| Formula | Symmetry | System | Theory | Remark | Highest zone-center phonon [cm-1] |
|---|---|---|---|---|---|
| HfTiPtS<sub>6</sub> | P3m1, No. 156 | - | rVV10 | without LO-TO splitting | 331 |
| GaB4As4Sb | Imm2 | on the lattice of GaB4P4Sb | PET-MAD-S 1.6 (machine-learned potential) | without LO-TO splitting | 778 |
| MnRh2Al | Fm-3m | - | r²SCAN | without LO-TO splitting | 298 |
| L12 TaRh<sub>3</sub> | - | - | GGA-PBEsol | without LO-TO splitting | 227 |
| MgZrO<sub>3</sub> | R3c, No. 161 | - | GGA-PBEsol | without LO-TO splitting | 731 |
| Ag<sub>2</sub>GaBS<sub>4</sub> | I-4, No. 82 | - | r²SCAN | without LO-TO splitting | 603 |
| NaO<sub>2</sub>F<sub>2</sub> | C2/m, No. 12 | - | GGA-PBEsol | without LO-TO splitting | 1629 |
| ordered ZrRhAs<sub>0.5</sub>P<sub>0.5</sub> | P-4m2, No. 115 | - | SevenNet-0 (machine-learned potential) | without LO-TO splitting | 215 |
| Cd<sub>4</sub>Hg<sub>2</sub>STe<sub>5</sub> | P3m1, No. 156 | - | PET-OMAD-S (machine-learned potential) | without LO-TO splitting | 261 |
| In<sub>4</sub>NP<sub>2</sub>As | P-4m2, No. 115 | - | r²SCAN | without LO-TO splitting | 404 |
| RuPd3 | Pm-3m | - | GGA-PBEsol | without LO-TO splitting | 227 |
| YCu2Si | P63/mmc | - | PET-MAD-S 1.6 (machine-learned potential) | without LO-TO splitting | 325 |
| L12 TaIr3 | Pm-3m | at 2 GPa | vdW-DF-cx | without LO-TO splitting | 186 |
| CsTlTeSe<sub>4</sub> | Cm, No. 8 | - | r²SCAN | without LO-TO splitting | 259 |
| K<sub>5</sub>NaO<sub>2</sub>Po | P4/mmm, No. 123 | - | PET-MAD-S 1.6 (machine-learned potential) | without LO-TO splitting | 432 |
| Ti4MoCu3 | P4mm | - | SevenNet-0 (machine-learned potential) | without LO-TO splitting | 229 |